Computed values

acetic acid adsorbed on hydroxylated wurtzite ZnO(0001), with 5.6 bridging OH per nm², coverage 0.92 per nm², reacted: split into C2H3O2 (on Zn) and H (on O), 1 O-H bond opened / rev-vdW-DF2//r2SCAN+rVV10 (remark: not checked against measurements; the slab has an unscreened polarization field; other products may be lower) / adsorption energy of the reacted state relative to the gas-phase molecule (negative if exothermic): -1.97 eV
SiHMe3 adsorbed on bare TiN(111), ending in Ti, coverage 1.08 per nm², reacted: split into SiC3H7 (on Ti) and 3 × H (on Ti), 1 Si-H and 2 C-H bonds opened / vdW-DF2 (remark: the same calculation in r2SCAN+rVV10 missed its lab check; other products may be lower) / adsorption energy of the reacted state relative to the gas-phase molecule (negative if exothermic): -5.11 eV
tBuCOOH adsorbed on α-cristobalite SiO2(101) with 2.4 OSiMe3 and 2.4 OH per nm², coverage 0.61 per nm², reacted: C6H13O2 (with CH3 from the surface, on Si) / rev-vdW-DF2//r2SCAN+rVV10 (remark: not checked against measurements; one of several forms of this termination; other products may be lower) / adsorption energy of the reacted state relative to the gas-phase molecule (negative if exothermic): -1.25 eV
SiMe3Cl adsorbed on bare β-Si3N4(0001), coverage 0.67 per nm², reacted: split into SiC3H8 (on N and Si), H (on N) and Cl (on Si), 1 Si-Cl and 1 C-H bonds opened / ωB97M-V//r2SCAN+rVV10 (remark: not checked against measurements; the surface is metastable, as it has a lower form; other products may be lower) / adsorption energy of the reacted state relative to the gas-phase molecule (negative if exothermic): -4.91 eV
AlMe3 adsorbed on bare monoclinic HfO2(001), coverage 0.95 per nm², reacted: split into AlC2H6 (on Hf and O) and CH3 (on Hf), 1 Al-C bond opened / RPBE-D3//r2SCAN+rVV10 (remark: not checked against measurements; counts from the monomer, though the vapour can be largely dimers; the surface is metastable, as it has a lower form; other products may be lower) / adsorption energy of the reacted state relative to the gas-phase molecule (negative if exothermic): -2.86 eV
F<sub>2</sub> on free-standing single-layer h-BN, coverage 0.74 per nm², reacted: split into F (on N) and F (on B), 1 F-F bond opened / HSE06-D3//r2SCAN+rVV10 (remark: not checked against measurements; other products may be lower) / adsorption energy of the reacted state relative to the gas-phase molecule (negative if exothermic): -1.52 eV
GeCl<sub>4</sub>/NiAl(110) adsorption system with a bare substrate, coverage 1.08 per nm², reacted: split into GeCl3 (on Al and Ni) and Cl (on Al and Ni), 1 Ge-Cl bond opened / r2SCAN+rVV10 (remark: this method missed its lab check; other products may be lower) / adsorption energy of the reacted state relative to the gas-phase molecule (negative if exothermic): -2.49 eV
SiH<sub>2</sub> on the fully Si–H terminated Si(111) surface, coverage 0.87 per nm², reacted: SiH3 (with H from the surface, on Si) / r2SCAN+rVV10 (remark: not checked against measurements) / adsorption energy of the reacted state relative to the gas-phase molecule (negative if exothermic): -3.01 eV
HfI4 adsorbed on bare α-Al2O3(0001), coverage 0.73 per nm², reacted: split into HfI3 (on Al and O) and I (on Al), 1 Hf-I bond opened / r2SCAN+rVV10 (remark: not checked against measurements; other products may be lower) / adsorption energy of the reacted state relative to the gas-phase molecule (negative if exothermic): -5.23 eV
acetic acid adsorbed on GaN(0001), with NH2 on three in four of the top Ga atoms and NH3 on the rest, coverage 0.95 per nm², reacted: split into C2H3O2 (unbound) and H (on N), 1 O-H bond opened / r2SCAN+rVV10 (remark: not checked against measurements; the slab has an unscreened polarization field; other products may be lower) / adsorption energy of the reacted state relative to the gas-phase molecule (negative if exothermic): -0.81 eV
HF on pristine rutile-type TiO<sub>2</sub>(110), coverage 0.87 per nm², reacted: split into F (on Ti) and H (on O), 1 F-H bond opened / ωB97M-V//r2SCAN+rVV10 (remark: not checked against measurements; depends on the slab's thickness) / adsorption energy of the reacted state relative to the gas-phase molecule (negative if exothermic): -1.75 eV
Sn(OtBu)4 adsorbed on bare Cu(111), coverage 0.67 per nm², reacted: split into SnC12H27O3 (on Cu) and C4H9O (on Cu), 1 Sn-O bond opened / vdW-DF2 (remark: the same calculation in r2SCAN+rVV10 missed its lab check; other products may be lower) / adsorption energy of the reacted state relative to the gas-phase molecule (negative if exothermic): -2.19 eV